First-principles data

r²SCAN run on Sc2Mg3Co3 (P4/mmm) finished: total magnetic moment per atom = 0.0 μB/atom
r²SCAN run on Cu2VO5 (Cmcm) finished: total magnetic moment per atom = 0.0 μB/atom
r²SCAN run on ZnGa2SiN4 (Pna21) finished: total magnetic moment per atom = 0.0 μB/atom
r²SCAN+rVV10 run on Al2Te3 (P21/c) finished: total magnetic moment per atom = 0.0 μB/atom
GGA-PBEsol run on Mo3Mn2C (R3) finished: total magnetic moment per atom = 0.1 μB/atom
r²SCAN+rVV10 run on CrTeI (I41md) finished: total magnetic moment per atom = 1.0 μB/atom
r²SCAN+rVV10 run on K4Mo2O9 (Cm) finished: total magnetic moment per atom = 0.0 μB/atom
r²SCAN run on Al2Cu7MnSi2 (P2/c) finished: total magnetic moment per atom = 0.0 μB/atom
r²SCAN run on Zn2HfMg (P4/mmm) finished: total magnetic moment per atom = 0.0 μB/atom
r²SCAN run on Be18Ni2TiScSi4 (I4/mcm) finished: total magnetic moment per atom = 0.0 μB/atom
r²SCAN+rVV10 run on AgGeSb2 (Cc) finished: total magnetic moment per atom = 0.0 μB/atom
r²SCAN run on Sn2BaAsN (P-3m1) finished: total magnetic moment per atom = 0.0 μB/atom
HSE run on BeMg3O4 (P1) finished: total magnetic moment per atom = 0.0 μB/atom
r²SCAN+U run on TiBO3 (C2/c) (remark: the magnetic order is undecided) finished: total magnetic moment per atom = 0.2 μB/atom
r²SCAN run on Ba2Sr3(BO3)3Cl (C2221) finished: total magnetic moment per atom = 0.0 μB/atom
r²SCAN+rVV10 run on MoAl2O6 (P21/c) finished: total magnetic moment per atom = 0.0 μB/atom
r²SCAN+U run on MoCu2O5 (Cmce) finished: total magnetic moment per atom = 0.0 μB/atom
r²SCAN+U+rVV10 run on CrF4 (C2/c) finished: total magnetic moment per atom = 0.0 μB/atom
r²SCAN run on TaTi2C3 (Pnma) finished: total magnetic moment per atom = 0.0 μB/atom
r²SCAN run on Cu3SiO3 (P2221) finished: total magnetic moment per atom = 0.0 μB/atom
r²SCAN+rVV10 run on SnCoNiCuS4 (P1) finished: total magnetic moment per atom = 0.0 μB/atom
r²SCAN+U run on Fe2FrCl7 (C2/m) finished: total magnetic moment per atom = 0.0 μB/atom
r²SCAN run on GaCuFe (Cmcm) finished: total magnetic moment per atom = 0.0 μB/atom
r²SCAN+rVV10 run on ZrSnO3 (Pca21) finished: total magnetic moment per atom = 0.0 μB/atom
r²SCAN run on YMn2Co (F-43m) finished: total magnetic moment per atom = 0.4 μB/atom
r²SCAN+rVV10 run on NiN2O2F4 (C2/m) (remark: the magnetic order is undecided) finished: total magnetic moment per atom = 0.2 μB/atom
r²SCAN run on Sr5Ni6C4 (C2/m) finished: total magnetic moment per atom = 0.0 μB/atom
r²SCAN run on Sr3AuPO2 (P63/mmc) finished: total magnetic moment per atom = 0.0 μB/atom
r²SCAN run on Nb4Si3 (P21/c) finished: total magnetic moment per atom = 0.0 μB/atom
r²SCAN run on ZrZnN (Pmma) finished: total magnetic moment per atom = 0.0 μB/atom
r²SCAN run on ZnCr3B (P4mm) (remark: the magnetic order is undecided) finished: total magnetic moment per atom = 0.0 μB/atom
r²SCAN+rVV10 run on AlZn3As3 (I-4m2) finished: total magnetic moment per atom = 0.0 μB/atom